Computed values

When DyAl in Pm-3m is calculated with PBEsol+SOC, the calculated band gap is 0.0 eV.

When YScRhPd in Imm2 is calculated with r2SCAN meta-GGA, the density is 7.516 g/cm³, the mean distance to the nearest neighbour is 2.909 Å, the mean distance from Sc to its 8 nearest neighbours is 2.909 Å and the mean distance from Y to its 8 nearest neighbours is 2.909 Å.

We ran TM on the V_C^{0} defect in CN3Nb3Zr in P3m1 (32 atoms/cell) and found that its density of states within about 0.4 eV of the Fermi level is 0.382 states/eV per atom.

We ran r2SCAN+rVV10 on AgAl4Ni3 in P4/mmm and found that its density of states within about 0.4 eV of the Fermi level is 0.344 states/eV per atom.

When Sb substituting for Ta in TaCo2Al in Fm-3m (1 in 8) is calculated with PET-OMat-S (machine-learned potential), the substitution energy is 1.5 eV.

When the S_i^{0} defect in Ga2MnS2Se2 in P1 (35 atoms/cell) is calculated with r2SCAN meta-GGA, the net spin moment of the cell is 25 μB and the largest spin moment on one atom is 4.406 μB.

We ran DFT (PBEsol) on Cu3HfNi2 in P6/mmm and found that its density of states within about 0.4 eV of the Fermi level is 0.558 states/eV per atom.

We ran DFT (PBEsol) on the As_S defect (6-fold site) in CrRaS2 in P4/nmm (site fraction 1/16) and found that its density of states within about 0.4 eV of the Fermi level is 0.271 states/eV per atom, its spin polarisation near the Fermi level is 78.48 %, its net spin moment of the cell is 30.87 μB and its largest spin moment on one atom is 3.281 μB.